DFT results

YNiAl2 (P4/mmm); DFT (LDA) (remark: doubtful: the cell and its end members may not have kept one structure); ΔH_mix relative to YAl (Pm-3m) and NiAl (Pm-3m): 249.2 meV/atom
YNi3Al4 (Im-3m); DFT-r2SCAN (remark: doubtful: the cell and its end members may not have kept one structure); ΔH_mix relative to YAl (Pm-3m) and NiAl (Pm-3m): 599.4 meV/atom